{"compound": "hexagonal ordered CuSe0.5Te0.5", "space_group": "P-6m2, no. 187", "method": "DFT (PBEsol)", "bulk modulus [GPa]": 97}
{"compound": "B1 AgF", "system": "+1.5% isotropic strain within the (001) plane", "method": "WC", "remark": "doubtful", "density of states within about 0.2 eV of the Fermi level [states/eV per atom]": 0.183}